Within ωB97X-D3(BJ), the gas-phase formation of Al(C$_{2}$H$_{5}$)(CH$_{3}$O)$_{2}$ and C$_{2}$H$_{6}$ from Al(C$_{2}$H$_{5}$)$_{2}$(CH$_{3}$O) and CH$_{3}$OH by protonolysis is found to have a Al-O distance (new bond in the first product) of 1.69 Å, a Al-O Mayer bond order (new bond in the first product) of 1.16, a Hirshfeld charge on the Al in the first product of 0.65 e, a H-C distance (new bond in the second product) of 1.10 Å and a H-C Mayer bond order (new bond in the second product) of 0.98.

Within B3LYP-D4/C-PCM, the transition state in the aqueous cleavage of the Al-O bond of Al(OH)2(H2O)-OSi(OH)3 (a cluster model of a silicate of Al) by OH⁻ (3 further explicit waters, etchant at 1 mol/L, hydrolysis; at this point: Al-O breaks) is found to have a Al-O distance (bond to the leaving group) of 2.424 Å and a magnitude of the imaginary frequency of 50 cm-1.